Calculated properties

When the (P_Si–P_Si) defect complex in beta-N4Si3 (charge +1, spin 1/2, about C1 symmetry, nucleus: Si with 4 N at 1.72 to 1.76 Å, 3.02 Å from the atom with the most spin) is calculated with r2SCAN on HSE06 geometries (remark: this charge is never the stable one), the net spin on the atom (in its Voronoi cell) is 0.008 electrons. We ran HSE06 on C on O's site next to Si on Hf's site in monoclinic HfO2 [P21/c] (charge +3, spin 1/2, on the O site with 3 Hf at a mean 2.08 Å, about C1 symmetry, nucleus: Hf with 7 O at 2.02 to 2.32 Å, 3.35 Å from the atom with the most spin) and found that its net spin on the atom (in its Voronoi cell) is 0.008 electrons and its net d spin on the atom (in its PAW sphere) is 0.006 electrons. We ran PBEsol on HSE06 geometries on the (F_i–V_Ge) defect complex in zinc-blende Si0.5Ge0.5 (an ordered alloy, charge -1, spin 1, about Cs symmetry, nucleus: Si with 4 Ge at 2.40 to 2.41 Å, 2.41 Å from the atom with the most spin, mean of 2 alike) and found that its net spin on the atom (in its Voronoi cell) is 0.051 electrons. We ran PBEsol on HSE06 geometries on a V_In center in monoclinic InGaZnO4 (indium gallium zinc oxide) [P2/m] (Ga and Zn ordered in rows, charge -2, spin 1/2, on the In site with 6 O at a mean 2.19 Å, about Cs symmetry, nucleus: In with 6 O at 2.13 to 2.23 Å, 5.07 Å from the atom with the most spin, mean of 2 alike) and found that its net spin on the atom (in its Voronoi cell) is 0.000 electrons. We ran PBEsol on HSE06 geometries on Mo on Si's site in diamond cubic Si [Fd-3m] (charge -1, spin 1/2, about D2d symmetry, nucleus: Si with 4 Si at 2.35 to 2.36 Å, 3.87 Å from the atom with the most spin, mean of 4 alike) and found that its net spin on the atom (in its Voronoi cell) is 0.019 electrons. When the (H_i–F_i) defect complex in low quartz (O2Si) (charge +1, spin 1/2, about C1 symmetry, nucleus: Si with 4 O at 1.60 to 1.63 Å, 3.06 Å from the atom with the most spin) is calculated with HSE06 (remark: HSE06, which gave the structure, may spread the hole too far), the net spin on the atom (in its Voronoi cell) is -0.001 electrons. When a B_i center in 4H-CSi (4H polytype, charge +2, spin 1/2, about C3v symmetry, nucleus: Si with 4 C at 1.87 to 1.94 Å, 2.46 Å from the atom with the most spin, mean of 3 alike) is calculated with PBEsol on HSE06 geometries, the net spin on the atom (in its Voronoi cell) is 0.045 electrons. We ran DD-PBE0 on HSE06 geometries on interstitial Ge in diamond-cubic Ge [Fd-3m] (at the measured lattice, charge +1, spin 1/2, about Cs symmetry, nucleus: Ge with 4 Ge at 2.41 to 2.44 Å, 7.33 Å from the atom with the most spin) (remark: this charge is never the stable one) and found that its net spin on the atom (in its Voronoi cell) is 0.027 electrons.